First-principles data

TlLi3 in Fm-3m, +1% biaxial strain in the (111) plane; rev-vdW-DF2; electronic DOS in a window of about ±0.2 eV centered on the Fermi energy 0.396 states/eV per atom; Fermi-surface average of v_F 8.438 10⁵ m/s; energy relative to the unstrained structure 0.728 meV atom⁻¹; average in-plane stress (tensile positive) 0.599 GPa
PdRuHf2 in P4/mmm; HSE; electronic DOS in a window of about ±0.2 eV centered on the Fermi energy 0.549 states/eV per atom; Fermi-surface average of v_F 5.566 10⁵ m/s